{"compound": "Mo3WAs8Te8", "space_group": "P3m1", "method": "vdW-DF3-opt2", "net magnetic moment μ [μ_B/atom]": 0.00}
{"compound": "rutile CrO2(110) surface", "space_group": "P42/mnm", "method": "DFT-r2SCAN", "surface energy σ [J/m²]": 1.10}
{"compound": "SrFe2O4 (strontium iron oxide)", "space_group": "P21/c", "method": "DFT-r2SCAN", "B_0 [GPa]": 69}
{"compound": "AlZn3PS3", "space_group": "R3m", "method": "DFT-r2SCAN", "formation energy [eV/atom]": -0.91}
{"compound": "paraelectric TaLiO3", "observed": "TaLiO3 (R3c): electronic permittivity 4.527 (single crystal, along c, 300 K, polarized infrared reflectivity)", "method": "r²SCANh", "electronic contribution to the dielectric constant": 4.63, "frequency of the softest optical mode at the Brillouin-zone center [cm⁻¹]": -175, "maximum zone-center phonon frequency with LO-TO splitting [cm⁻¹]": 932}
{"compound": "GdYAl2O6 (gadolinium yttrium aluminum oxide)", "space_group": "Pmn21", "system": "temperature: 300, mass of: Y, mass: 157.2", "method": "Boltzmann equation in r²SCAN, with Y's mass set to 157.2", "remark": "without scattering by spins", "phonon thermal conductivity along the b axis at room temperature from r²SCAN Boltzmann transport calculations with the mass of one atomic species modified [W/m-K]": 8.46, "phonon thermal conductivity in the c direction at room temperature from the BTE with r2SCAN force constants and one element assigned a different mass [W/m-K]": 10.80}
{"compound": "Y-Mn-Co compound Y2Mn2Co15", "space_group": "R-3m", "method": "DFT-r2SCAN", "net magnetic moment μ [μ_B/atom]": 1.66}
{"compound": "KTe2 (potassium telluride)", "space_group": "I4/mmm", "method": "DFT-r2SCAN", "width of the transparency window above the lowest plasmon [eV]": 0.34, "spectral bandwidth of optical hyperbolicity [eV]": 3.89, "chroma C*": 0.0, "CIE 1976 lightness (L*)": 86, "red–green coordinate a*": 0.00, "yellowness (b*)": 0.0}
{"compound": "Sn8LiRb4TeI2BrCl16", "space_group": "P1", "method": "HSEsol", "formation energy [eV/atom]": -1.24}
{"compound": "Pr-Au-In compound PrAu3In2", "space_group": "P-3m1", "method": "DFT-PBEsol", "formation energy [eV/atom]": -0.51}
{"compound": "AlGe2Si2As", "space_group": "P3m1", "system": "temperature: 300", "method": "r²SCAN+rVV10", "phonon thermal conductivity κ_ph in the direction where it is highest, from the Boltzmann equation with r2SCAN at room temperature [W/m-K]": 97.37, "average lattice thermal conductivity κ_L at room temperature without isotope scattering (Boltzmann transport equation, r2SCAN) [W/m-K]": 113.35, "r2SCAN BTE 4ph share of heat-carrying phonon scattering at room temperature [%]": 13.2, "cutoff MFP giving half of the total lattice thermal conductivity at room temperature by the BTE with the r2SCAN meta-GGA [nm]": 558.6, "aa component of the lattice thermal conductivity tensor at room temperature (BTE with r2SCAN force constants) [W/m-K]": 97.37, "lattice thermal conductivity along the b axis at room temperature (BTE, r2SCAN) [W/m-K]": 97.37}
{"compound": "Ga2LuLaBa2O8(021) surface", "space_group": "P21", "method": "DFT-r2SCAN", "surface energy σ [J/m²]": 1.03}